DFT-r2SCAN run on GaSn (Pm-3m) finished: average volume of gallium atoms by Bader partitioning = 20.2 Å³, average volume of tin atoms by Bader partitioning = 25.5 Å³
DFT-r2SCAN run on NaTlZrF6 (P-31c) finished: heat of formation = -3.36 eV atom⁻¹
DFT-r2SCAN run on NbMo4Ir5 (P4/mmm) finished: niobium 4d density of states at the Fermi energy per eV per niobium atom = 0.68, molybdenum 4d density of states at the Fermi energy per eV per molybdenum atom = 0.60, iridium 5d density of states at the Fermi energy per eV per iridium atom = 0.36
DFT-r2SCAN run on Ra2PtH4 (I4/mmm) finished: heat of formation = -0.61 eV atom⁻¹
DFT-r2SCAN run on Cu6Se2S (C2/m) finished: imaginary dielectric function ε2 (interband only) at 3 eV = 8.3, imaginary dielectric function ε2 (interband only) at 5 eV = 7.5
DFT-r2SCAN run on CaMgSe2 (P4/mmm) finished: r2SCAN gap without SOC = 1.97 eV
DFT-r2SCAN run on Nb2InB (P63/mmc) finished: modulus of rigidity = 92.5 GPa, modulus of elasticity = 231 GPa, ν = 0.25, D_calc = 7.83 g/cc, bulk modulus −V(∂P/∂V) = 153 GPa, Ranganathan–Ostoja-Starzewski anisotropy index = 0.08
r2SCAN+U run on FeCrTeO6 (P42nm) finished: Nv at 300 K = 1.5e+20 per cm³, energy separation to the next valence band of the same spin = 0.00 eV, energy separation between the spin-up and spin-down valence-band maxima = 0.73 eV
DFT-r2SCAN run on melilite-type Sr2ZnGe2O7 finished: ⟨q_Bader⟩(Sr) = 1.67 e, ⟨q_Bader⟩(Zn) = 1.33 e, ⟨q_Bader⟩(Ge) = 2.39 e, ⟨q_Bader⟩(O) = -1.35 e
r2SCAN+rVV10 run on Rb3GeS3 (C2/m) finished: heat of formation = -1.23 eV atom⁻¹
GW (G0W0 from r2SCAN) run on β-Y2Si2O7 (C2/m) finished: calculated band gap = 7.64 eV
r2SCAN+rVV10 run on Sn3SbSe2 (Pnma) finished: calculated fundamental gap including spin–orbit effects = 0.00 eV